We ran rev-vdW-DF2 on the dissociation of adsorbed Ni(CH<sub>2</sub>CHCH<sub>2</sub>)<sub>2</sub> into adsorbed Ni(CH<sub>2</sub>CHCH<sub>2</sub>)(CH<sub>2</sub>CHCH) and H on Ni/Si-terminated NiSi(111) with 7.8 preadsorbed Ni atoms per nm² (1.16 nm² of surface per periodic cell) (remark: this method missed its lab check on clean surfaces' barriers; the barrier may be far too high, as the path may not begin at the reactant's lowest pose; a lower path, on which other bonds change too, may exist; it binds differently on the clean surface) and found that its transition-state destabilisation relative to the clean surface, both energies referenced to the gas (positive = less stable) is -0.80 eV.

We ran HSE06 hybrid DFT on the Na<sub>Al</sub> defect in aluminum nitride (charge 0, spin 1, about Cs symmetry, nucleus: N with 3 Al at 1.81 to 1.82 Å and 1 Na at 2.15 Å, 3.6 Å from the atom with the most spin) and found that its local p-channel spin population (PAW-sphere projection) is 0.044 electrons.

We ran r²SCAN-D4//rev-vdW-DF2 on solid Os(C9H12)(acac)2 (C9H12 has SMILES C1=CC2CC=CC(C1)C2) (hypothetical molecular crystal isostructural with its ruthenium counterpart, space group P-1, 2 formula units per primitive cell) (remark: the same calculation in rev-vdW-DF2 missed its lab check on differences between like compounds) and found that its static sublimation energy without vibrational contributions is 124.2 kJ mol⁻¹, its enthalpy of sublimation at 298 K is 119.1 kJ mol⁻¹ and its D4 dispersion contribution to the static sublimation energy is 85.2 kJ mol⁻¹.

We ran r2SCAN meta-GGA on interstitial O in amorphous In-Ga-Zn oxide (In:Ga:Zn = 1:4:1) (at a site where it rests at charge 0 as a peroxide ion, with O bonded to Ga at 1.94 Å, In at 2.22 Å, and O bonded to Ga at 1.93 Å, Ga at 2.27 Å) (remark: a learned potential made the glass; not checked against measurements, and a related check on crystals missed; the RPA puts such levels lower in energy; one site in one model) and found that its charge-state transition level (0/2-) under the CBM is 1.41 eV.

We ran ωB97M-V//ωB97X-D3(BJ) on the gas-phase abstraction Pt(CH3)3Cp + O → Pt(CH2)(CH3)2Cp + OH (remark: this method missed its lab check on activation energies) and found that its TS enthalpy relative to isolated reactants (triplet surface, T = 298 K) is -1.3 kJ mol⁻¹.

We ran ωB97X-D3(BJ) on the transition state of the gas-phase protolysis Si(OCH3)4 + HBr → SiBr(OCH3)3 + CH3OH (singlet path) and found that its incipient H–O bond distance is 0.98 Å and its MBO of the forming H–O bond is 0.86.

When an In atom (bonded to 6 O at 2.05 to 2.38 Å) in amorphous In-Ga-Zn oxide (In:Ga:Zn = 1:2:1) (defect-free, quenched sample 8) is calculated with r2SCAN meta-GGA (remark: such values missed their lab check, which had only other elements; a learned potential made the glass; the sign means little, as η is near 1), the C_Q(¹¹⁵In) is 195 MHz and the quadrupolar asymmetry parameter η<sub>Q</sub> is 0.93.

When an O atom (bonded to 2 In and 2 Ga; 3.12 Å from the defect) at an O vacancy (charge 0; the missing O was bonded to 2 In and 2 Ga; nearest metals In at 1.7 Å, Ga at 1.7 Å, In at 2.1 Å, Ga at 2.9 Å and Ga at 3.6 Å) in amorphous In-Ga oxide (In:Ga = 2:1) is calculated with r2SCAN meta-GGA (remark: not checked against measurements; a learned potential made the glass; includes a lasting rearrangement of the glass; with the core hole its sign may differ), the initial-state O 1s core-level shift (CLS) from the mean O binding energy in the defect-free film is 0.69 eV and the defect-induced initial-state shift in the O 1s binding energy of the same atom is -0.09 eV.

We ran HSE06 ΔSCF on r²SCAN+rVV10 geometries on a C atom (in a molecule with no bond to the surface; bonded to 2 H, N and C; one of 4 alike) of intact adsorbed Zr(NEtMe)4 on α-cristobalite SiO<sub>2</sub>(101) slab with single (Q3) silanols at a coverage of 4.9 nm⁻² (0.61 nm⁻² coverage) (remark: its lab check passed, but had no case like this; at best metastable, as a reacted form is lower) and found that its E<sub>B</sub>(C 1s) (adsorbate-free surface E<sub>vac</sub> = 0, calibrated to one experimental line) is 290.98 eV.

When cyclo[C(CH)CCCHCH(O)]* → cyclo[C(CH)CCCCH(O)]* + H* on Ir(100) is calculated with harmonic transition-state theory on rev-vdW-DF2 (remark: this method missed its lab check on barriers), the log10 k<sub>fwd</sub> (s⁻¹) at 200 °C is 4.2, the log10 k<sub>fwd</sub> (s⁻¹) at 300 °C is 5.8, the log10 k<sub>fwd</sub> (s⁻¹) at 400 °C is 6.9 and the log10 of the reverse rate constant in s⁻¹ at 300 °C, per site at unit coverages is 8.1.

When an ordered monolayer of the phosphonic acid C6H7O3P (R-PO(OH)2 → RPO3H* + H*, R = phenyl, H* on a surface anion) on bare rutile SnO<sub>2</sub>(110) (2.33 × 10¹⁴ molecules/cm², 1 per cell) is calculated with r²SCAN+rVV10 on rev-vdW-DF2 geometries (remark: this kind of calculation missed its lab check; sensitive to the slab's thickness; such changes were mostly too negative; protons moved, so the layer isn't quite the equation's product), the coating-induced vacuum level shift without band bending is -1.44 eV.

We ran DD-r²SCAN on the S<sub>O</sub> defect in ordered Hf<sub>0.5</sub>Zr<sub>0.5</sub>O<sub>2</sub> in No. 7 (at an O site coordinated by 2 Hf and 2 Zr (mean distance 2.19 Å), magnetic moment 1 μB in charge state +5 and 0 μB in charge state +4, metastable configuration in charge state +4) (remark: it has rearranged away from the named sites; one charge is never the lowest (negative U); an unsure charge correction; one vibration describes it poorly; a lower structure may be missing; such barriers missed their lab check, and real ones can be far lower) and found that its non-radiative electron-capture barrier by Marcus theory, starting from charge state +5 is 1.11 eV.